r²SCAN gives BaAl2Ge2O8 (P-31c, #163) (temperature: 300) a lattice thermal conductivity along the most conductive direction at 300 K (BTE, r2SCAN) of 4.67 W/(m·K), an average lattice thermal conductivity κL at 300 K without isotope scattering (Boltzmann transport equation, r2SCAN) of 3.73 W/(m·K), a r2SCAN BTE 4ph share of heat-carrying phonon scattering at T = 300 K of 8 % and a phonon MFP at 50% of cumulative κL at 300 K from the Boltzmann transport equation with r2SCAN of 7.1 nm.